DFT results

According to HSE06 ΔSCF on r²SCAN geometries, a Zn atom (neighbours O at 1.83, 1.89 and 1.99 Å; nearest metal Zn at 2.82 Å; 2.47 Å from the defect) at an O vacancy (charge +2; the missing O was bonded to 1 Ga and 3 Zn; nearest metals Zn at 2.0 Å, Zn at 2.5 Å, Zn at 2.8 Å, Zn at 2.8 Å and Ga at 3.0 Å) in amorphous In-Ga-Zn-O (In:Ga:Zn = 1:3:6) (remark: not checked against measurements; a learned potential made the glass; includes a lasting rearrangement of the glass; without the cell's charged background, about 0.2 eV higher per unit of positive charge) has a Zn 2p XPS binding energy shift vs. the mean over Zn atoms in the defect-free film of 1.16 eV.
At the r²SCAN ΔSCF level, a Zn atom (neighbours O at 1.94, 1.97, 2.08 and 2.22 Å; H at 1.75 Å; nearest metal Zn at 2.81 Å; 1.75 Å from the defect) at interstitial H (charge -1; as H on metal; nearest metals Zn at 1.8 Å, In at 2.0 Å, In at 2.1 Å, Zn at 2.9 Å and Zn at 2.9 Å) in amorphous indium-zinc oxide (1:2 In:Zn) (remark: not checked against measurements; a learned potential made the glass; usually not the lowest form at this charge; includes a lasting rearrangement of the glass; without the cell's charged background, about 0.2 eV higher per unit of positive charge) shows a Zn 2p XPS binding energy shift vs. the mean over Zn atoms in the defect-free film of 0.03 eV.
According to LAK ΔSCF on r²SCAN geometries, a Zn atom (with a share of the trapped electrons; neighbours O at 1.97, 2.04 and 2.10 Å; nearest metal Zn at 2.58 Å; 1.64 Å from the defect) at an O vacancy with one H 2.2 Å away (charge -1; as H on metal; the missing O was bonded to 4 Zn; the metals nearest to the vacant site are Zn at 1.6 Å, Zn at 1.6 Å, Zn at 1.9 Å, Zn at 2.3 Å and Zn at 3.4 Å) in amorphous indium-zinc oxide (1:5 In:Zn) (remark: not checked against measurements; a learned potential made the glass; it may ionize in a larger cell; metals trap two of the electrons, and in HSE06 such forms are almost never as stable as charge +1; without the cell's charged background, about 0.2 eV higher per unit of positive charge) has a Zn 2p XPS binding energy shift vs. the mean over Zn atoms in the defect-free film of -0.14 eV.
According to LAK ΔSCF on r²SCAN geometries, a Zn atom (neighbours O at 2.00, 2.02 and 2.08 Å; H at 1.62 Å; nearest metal Zn at 2.68 Å; 1.62 Å from the defect) at an O vacancy with one H 3.0 Å away (charge -1; as H on metal; the missing O was bonded to 1 In and 3 Zn; the metals nearest to the vacant site are Zn at 1.4 Å, Zn at 1.5 Å, In at 2.1 Å, Zn at 2.5 Å and Zn at 3.2 Å) in amorphous In-Zn oxide (In:Zn = 1:3) (remark: not checked against measurements; a learned potential made the glass; it may ionize in a larger cell; metals trap two of the electrons, and in HSE06 such forms are almost never as stable as charge +1; without the cell's charged background, about 0.2 eV higher per unit of positive charge) has a Zn 2p XPS binding energy shift vs. the mean over Zn atoms in the defect-free film of 0.31 eV.
At the r²SCAN ΔSCF level, a metal with a share of the trapped electrons at an O vacancy (charge 0) in amorphous gallium-zinc oxide (1:5 Ga:Zn) (remark: not checked against measurements; a learned potential made the glass; some sites include a lasting rearrangement of the glass) shows a Zn 2p ⟨ΔE_b⟩ over 34 Zn sites (zero at the mean Zn binding energy of the film without defects) of 0.10 eV, a Zn 2p XPS binding-energy shift from the element's average in the defect-free film (lowest of 34 sites occupied by Zn) of -0.63 eV, a Zn 2p BE shift vs. the defect-free film's Zn mean (highest of 34 sites occupied by Zn) of 0.74 eV, a Zn 2p XPS BE shift variability between sites where the probed atom is Zn (1 SD, n = 34) of 0.39 eV, an average Zn 2p chemical shift for zinc bonded to 2 O (6 sites, relative to the mean zinc binding energy in the defect-free film) of 0.57 eV and an average Zn 2p chemical shift for zinc bonded to 3 O (28 sites, relative to the mean zinc binding energy in the defect-free film) of 0.00 eV.
At the LAK ΔSCF on r²SCAN geometries level, a Zn atom (neighbours O at 1.97, 1.97, 1.98 and 2.01 Å; nearest metal Zn at 2.84 Å; 2.41 Å from the defect) at interstitial H (charge +1; as a hydroxyl; nearest metals Zn at 2.4 Å, In at 2.5 Å, In at 2.6 Å, In at 2.7 Å and In at 3.0 Å) in amorphous In-Ga-Zn-O (In:Ga:Zn = 5:1:6) (remark: not checked against measurements; a learned potential made the glass; the structure isn't a minimum in HSE06; without the cell's charged background, about 0.2 eV higher per unit of positive charge) shows a Zn 2p XPS binding energy shift vs. the mean over Zn atoms in the defect-free film of 0.27 eV.
According to LAK ΔSCF on r²SCAN geometries, a Zn atom (with a share of the trapped electrons; neighbours O at 1.98 and 1.99 Å; nearest metal In at 2.55 Å; 5.41 Å from the defect) at interstitial H (charge -1; as a hydroxyl; nearest metals Ga at 2.5 Å, In at 2.7 Å, Ga at 2.7 Å, In at 2.9 Å and Ga at 3.1 Å) in amorphous In-Ga-Zn-O (In:Ga:Zn = 3:1:1) (remark: not checked against measurements; a learned potential made the glass; it may ionize in a larger cell; metals trap two of the electrons, and in HSE06 such forms are almost never as stable as charge +1; includes a lasting rearrangement of the glass; without the cell's charged background, about 0.2 eV higher per unit of positive charge) has a Zn 2p XPS binding energy shift vs. the mean over Zn atoms in the defect-free film of 0.24 eV.
According to HSE06 ΔSCF on r²SCAN geometries, a Zn atom (neighbours O at 1.94, 1.95 and 2.01 Å; H at 1.66 Å; nearest metal In at 2.94 Å; 1.66 Å from the defect) at an O vacancy with one H 4.4 Å away (charge -1; as H on metal; the missing O was bonded to 2 In and 2 Zn; the metals nearest to the vacant site are In at 1.8 Å, In at 2.0 Å, Zn at 2.2 Å, Zn at 3.2 Å and In at 3.5 Å) in amorphous indium-zinc oxide (2:1 In:Zn) (remark: not checked against measurements; a learned potential made the glass; the structure isn't a minimum in HSE06; it may ionize in a larger cell; metals trap two of the electrons, and in HSE06 such forms are almost never as stable as charge +1; without the cell's charged background, about 0.2 eV higher per unit of positive charge) has a Zn 2p XPS binding energy shift vs. the mean over Zn atoms in the defect-free film of -0.02 eV.
According to r²SCAN ΔSCF, a Zn atom (with a share of the trapped electrons; neighbours O at 1.92 and 2.06 Å; nearest metal Zn at 2.42 Å; 1.62 Å from the defect) at an O vacancy (charge 0; the missing O was bonded to 2 Ga and 2 Zn; nearest metals Zn at 1.6 Å, Zn at 1.6 Å, Ga at 1.9 Å, Ga at 2.5 Å and Ga at 3.5 Å) in amorphous Ga-Zn oxide (Ga:Zn = 2:1) (remark: not checked against measurements; a learned potential made the glass) has a Zn 2p XPS binding energy shift vs. the mean over Zn atoms in the defect-free film of 0.76 eV.
At the r²SCAN ΔSCF level, a Zn atom (neighbours O at 1.92, 1.92 and 2.05 Å; H at 1.63 Å; nearest metal Zn at 2.60 Å; 1.63 Å from the defect) at an O vacancy with one H 3.9 Å away (charge -1; as H on metal; the missing O was bonded to 4 Zn; the metals nearest to the vacant site are Zn at 1.6 Å, Zn at 1.8 Å, Zn at 1.9 Å, Zn at 2.1 Å and Zn at 2.9 Å) in amorphous gallium-zinc oxide (1:2 Ga:Zn) (remark: not checked against measurements; a learned potential made the glass; it may ionize in a larger cell; metals trap two of the electrons, and in HSE06 such forms are almost never as stable as charge +1; without the cell's charged background, about 0.2 eV higher per unit of positive charge) shows a Zn 2p XPS binding energy shift vs. the mean over Zn atoms in the defect-free film of -0.12 eV.
According to r²SCAN ΔSCF, a Zn atom (with a share of the trapped electrons; neighbours O at 1.93 and 2.16 Å; nearest metal Zn at 2.41 Å; 1.53 Å from the defect) at an O vacancy with one H 2.2 Å away (charge -1; as H on metal; the missing O was bonded to 1 Ga and 3 Zn; the metals nearest to the vacant site are Zn at 1.5 Å, Zn at 1.9 Å, Zn at 2.1 Å, Ga at 2.3 Å and Ga at 3.4 Å) in amorphous gallium-zinc oxide (1:1 Ga:Zn) (remark: not checked against measurements; a learned potential made the glass; the structure isn't a minimum in HSE06; metals trap two of the electrons; without the cell's charged background, about 0.2 eV higher per unit of positive charge) has a Zn 2p XPS binding energy shift vs. the mean over Zn atoms in the defect-free film of 0.02 eV.
At the LAK ΔSCF on r²SCAN geometries level, a Zn atom (with a share of the trapped electrons; neighbours O at 2.02, 2.02 and 2.03 Å; nearest metal Ga at 2.43 Å; 2.66 Å from the defect) at interstitial H (charge -1; as a hydroxyl; nearest metals Ga at 2.3 Å, Ga at 2.4 Å, Ga at 2.6 Å, Zn at 2.7 Å and Ga at 3.1 Å) in amorphous gallium-zinc oxide (5:1 Ga:Zn) (remark: not checked against measurements; a learned potential made the glass; metals trap two of the electrons; without the cell's charged background, about 0.2 eV higher per unit of positive charge) shows a Zn 2p XPS binding energy shift vs. the mean over Zn atoms in the defect-free film of -0.38 eV.
According to r²SCAN ΔSCF, the nearest metal to an H on metal at interstitial H (charge -1) in amorphous InGaZnO₄ (remark: not checked against measurements; a learned potential made the glass; without the cell's charged background, about 0.2 eV higher per unit of positive charge; some sites include a lasting rearrangement of the glass; most sites probably have a lower form) has a Zn 2p XPS binding-energy shift from the element's average in the defect-free film (lowest of 31 sites occupied by Zn) of -0.56 eV, a Zn 2p BE shift vs. the defect-free film's Zn mean (highest of 31 sites occupied by Zn) of 0.52 eV and a relative Zn 2p binding energy (Zn mean in the defect-free film set to zero), mean across the 19 sites with 3 O + 1 H coordination of 0.03 eV.
According to LAK ΔSCF on r²SCAN geometries, the metal atom (of those within 4 Å) whose 1s level changes most at an O vacancy (charge +2) in amorphous In-Ga-Zn oxide (In:Ga:Zn = 10:1:1) (remark: not checked against measurements; a learned potential made the glass; without the cell's charged background, about 0.2 eV higher per unit of positive charge; some sites aren't minima in HSE06; some sites include a lasting rearrangement of the glass) has a Zn 2p XPS binding-energy shift from the element's average in the defect-free film (lowest of 5 sites occupied by Zn) of 0.05 eV and a Zn 2p BE shift vs. the defect-free film's Zn mean (highest of 5 sites occupied by Zn) of 0.67 eV.
At the LAK ΔSCF on r²SCAN geometries level, a Zn atom (with a share of the trapped electrons; neighbours O at 2.01, 2.05 and 2.08 Å; nearest metal Zn at 2.44 Å; 4.5 Å from the defect) at interstitial H (charge -1; as a hydroxyl; nearest metals Zn at 2.3 Å, Zn at 2.5 Å, Zn at 2.5 Å, Zn at 2.6 Å and Zn at 2.9 Å) in amorphous In-Ga-Zn-O (In:Ga:Zn = 1:1:4) (remark: not checked against measurements; a learned potential made the glass; metals trap two of the electrons, and in HSE06 such forms are almost never as stable as charge +1; includes a lasting rearrangement of the glass; without the cell's charged background, about 0.2 eV higher per unit of positive charge) shows a Zn 2p XPS binding energy shift vs. the mean over Zn atoms in the defect-free film of 0.09 eV.
At the HSE06 ΔSCF on r²SCAN geometries level, a Zn atom (neighbours O at 1.96, 1.99 and 1.99 Å; H at 1.65 Å; nearest metal Zn at 2.81 Å; 1.65 Å from the defect) at an O vacancy holding two H (charge +2; as one H on metal and a hydroxyl; the missing O was bonded to 1 Ga and 3 Zn; nearest metals Zn at 1.9 Å, Zn at 2.0 Å, Zn at 2.3 Å, Ga at 3.1 Å and Zn at 3.4 Å) in amorphous In-Ga-Zn-O (In:Ga:Zn = 2:1:3) (remark: not checked against measurements; a learned potential made the glass; without the cell's charged background, about 0.2 eV higher per unit of positive charge) shows a Zn 2p XPS binding energy shift vs. the mean over Zn atoms in the defect-free film of -0.10 eV.
According to r²SCAN ΔSCF, a Zn atom (neighbours O at 1.94, 2.00 and 2.13 Å; H at 1.54 Å; nearest metal Zn at 2.83 Å; 1.54 Å from the defect) at an O vacancy with one H 3.9 Å away (charge -1; as H on metal; the missing O was bonded to 2 Ga and 1 Zn; the metals nearest to the vacant site are Ga at 1.3 Å, Ga at 2.1 Å, In at 2.1 Å, Ga at 3.3 Å and Ga at 3.4 Å) in amorphous In-Ga-Zn-O (In:Ga:Zn = 1:2:1) (remark: not checked against measurements; a learned potential made the glass; metals trap two of the electrons, and in HSE06 such forms are almost never as stable as charge +1; without the cell's charged background, about 0.2 eV higher per unit of positive charge) has a Zn 2p XPS binding energy shift vs. the mean over Zn atoms in the defect-free film of 0.28 eV.
At the r²SCAN ΔSCF level, a Zn atom (neighbours O at 1.90, 1.92, 2.04 and 2.20 Å; nearest metal Zn at 2.90 Å; 3.39 Å from the defect) at an O vacancy (charge +2; the missing O was bonded to 1 In, 2 Ga and 1 Zn; nearest metals Ga at 2.1 Å, Ga at 2.3 Å, In at 2.7 Å, Ga at 3.0 Å and Zn at 3.0 Å) in amorphous In-Ga-Zn-O (In:Ga:Zn = 2:1:1) (remark: not checked against measurements; a learned potential made the glass; includes a lasting rearrangement of the glass; without the cell's charged background, about 0.2 eV higher per unit of positive charge) shows a Zn 2p XPS binding energy shift vs. the mean over Zn atoms in the defect-free film of 0.39 eV.
At the r²SCAN ΔSCF on HSE06 geometries level, a Zn atom (bonded to 3 O at 1.92 to 2.06 Å, 1 Zn at 2.44 Å and 1 In at 2.95 Å; 1.5 Å from the defect's centre; 5.4 Å into the amorphous In3GaZn2O8 from the interface) at an O vacancy (charge 0; 5.2 Å into the amorphous In3GaZn2O8 from the interface) in a stack of bilayer of a-Al₂O₃ on top of a-In₃GaZn₂O₈ (remark: atoms' shifts narrowly missed their lab check; one small model of the interface) shows a ΔBE (Zn 2p, same atom, with defect minus without) of 0.05 eV.